DFT results

Within PET-OMat-S (machine-learned potential), hexagonal Zr4SnC2Sb (No. 187) is found to have a lowest q = 0 optical phonon frequency ν_opt (minus sign if imaginary) of 68.88 cm^-1.
A neutral missing La atom in cubic LaScNi4 (No. 216) (24 atoms/cell) was studied in DFT-HSE06, where its mean density of states in a window of roughly ±0.4 eV centred on EF equals 0.566 states/eV per atom.
The (100) surface of TiPd3 (I4/mmm) (7.7 Å film) was studied in DFT-r2SCAN, where its average nearest-neighbour interatomic distance equals 2.626 Å, its slab thickness between the outermost nuclei equals 5.922 Å and its shortest interatomic distance d_min equals 2.573 Å.
Within DFT-r2SCAN, tetragonal Li3PSe4 (No. 121) is found to have a mean atomic volume of 23 Å3/atom.
the monoclinic Sc2Te3(010) surface (No. 11) (film thickness 4.1 Å) was studied in MS1 (remark: doubtful: it includes the strain energy of another functional's geometry), where its E_surf equals 0.4 J/m2.
A sheet of Sr2TeBr2 (R-3m) (2 layers) was studied in HSEsol+SOC, where its electron affinity equals 2.8 eV.
Within DFT-HSE06, the (100) surface of Zn6S5Te (C2) (5.8 Å film) is found to have a calculated direct band gap of 2.925 eV.
Within DFT-PBEsol, a Cu atom occupying a Zn lattice site in tetragonal Sc4Co3Zn (No. 123) (site fraction 1/4) is found to have a ΔE_sub of 0.2 eV.
monoclinic ordered HfTe0.5Se0.5 (No. 7) was studied in optB88-vdW (remark: doubtful: it includes the strain energy of another functional's geometry), where its enthalpy of mixing ΔH_mix from the I41md end members HfSe and HfTe equals 55.82 meV/atom.
A neutral missing Au atom in orthorhombic CaAu2 (No. 74) (24 atoms/cell) was studied in r2SCAN+D4, where its mean density of states in a window of roughly ±0.4 eV centred on EF equals 0.314 states/eV per atom.
Within DFT (LDA), Sc5As4S (I4/m) is found to have a calculated band-gap energy of 0.0 eV.
the tetragonal Rh5Ni4(101) surface (No. 139) (film thickness 9.9 Å) was studied in DFT-PBEsol, where its calculated band-gap energy equals 0.0 eV.
Within DFT-HSE06, the (100) surface of Cd4ZnTe5 (I-4) (10.1 Å film) is found to have an E_surf of 0.5 J/m2.
the trigonal KRhSe2(10-10) surface (No. 164) (film thickness 6.6 Å) was studied in HISS+SOC, where its calculated band-gap energy equals 1.3 eV.
hexagonal Lu5Rh3 (No. 193) was studied in DFT-HSE06, where its mean density of states in a window of roughly ±0.4 eV centred on EF equals 0.544 states/eV per atom.
Al3PAs2 (Cmc21) was studied in DFT-r2SCAN, where its formation energy per atom equals -0.7 eV atom⁻¹.
The (100) surface of CoMnS3 (P21/m) (11.3 Å film) was studied in DFT-HSE06 (remark: doubtful), where its WF equals 5.8 eV.
the tetragonal HfTiTa2Ge2(100) surface (No. 107) (film thickness 3.8 Å) was studied in DFT-r2SCAN, where its mean density of states in a window of roughly ±0.2 eV centred on EF equals 1.262 states/eV per atom.
monoclinic SnSi2N4 (No. 9) was studied in DFT-HSE06, where its calculated largest energy gap near the Fermi level equals 3.624 eV and its calculated occupied-unoccupied gap equals 3.624 eV.
ZrMnZn2Cu2 (Imm2) was studied in DFT-PBEsol, where its mean density of states in a window of roughly ±0.4 eV centred on EF equals 0.708 states/eV per atom, its spin polarisation near the Fermi level equals -73.33 %, its maximum site-projected spin moment equals 3.217 Bohr magnetons, its magnetocrystalline anisotropy energy (positive for an easy axis) equals 0.000 meV/atom, its magnetocrystalline anisotropy energy density (positive for an easy axis) equals -0.003 MJ/m³ and its orbital magnetic moment of the most magnetic element equals 0.018 Bohr magnetons.
Within HISS, a two-dimensional (2D) nanosheet of trigonal Mg2Ga2S5 (No. 164) (number of layers: 2) is found to have a calculated band-gap energy of 3.0 eV.
Within rVV10, rhombohedral Mg2Pb3S3Se2 (No. 160) (remark: doubtful: it includes the strain energy of another functional's geometry) is found to have a formation energy per atom of -0.9 eV atom⁻¹.
Within AM05, a neutral missing Ru atom in cubic WRu2Al (No. 225) (32 atoms/cell) is found to have a mean density of states in a window of roughly ±0.4 eV centred on EF of 0.885 states/eV per atom.
Within PET-MAD-S 1.6 (machine-learned potential), RbSrCl2Br (P4/mbm) is found to have a formation energy per atom of -2.5 eV atom⁻¹.